Computed values

Formula, Space group, System, Theory, Remark, N↑ − N↓ in the atom's Voronoi cell [electrons]
diamond cubic Si, Fd-3m, "Mg on Si's site, charge -1, spin 1/2, about C3v symmetry, nucleus: Si with 4 Si at 2.35 to 2.36 Å, 5.77 Å from the atom with the most spin, mean of 3 alike", r²SCAN on HSE06 geometries, -, 0.015
β-Si3N4, -, "Sb substitutional on Si, charge 0, spin 1/2, about Cs symmetry, nucleus: Si with 4 N at 1.70 to 1.73 Å, 3.23 Å from the atom with the most spin", PBEsol on HSE06 geometries, this charge is never the stable one, 0.006
4H-SiC, -, "Fe substitutional on Si, 4H polytype, charge +1, spin 3/2, on the hexagonal site of Si, about C3v symmetry, nucleus: Si with 4 C at 1.88 to 1.89 Å, 3.08 Å from the atom with the most spin, mean of 3 alike", r²SCAN on HSE06 geometries, the ground state is unsure, 0.017
monoclinic HfO2, P2_1/c, "F substitutional on O neighboring an interstitial H atom, charge -1, spin 1/2, on the O site with 3 Hf at a mean 2.08 Å, about C1 symmetry, nucleus: F with 1 H at 2.14 Å and 3 Hf at 2.18 to 2.27 Å, part of the defect, 2.19 Å from the atom with the most spin", r²SCAN on HSE06 geometries, this charge is never the stable one, 0.007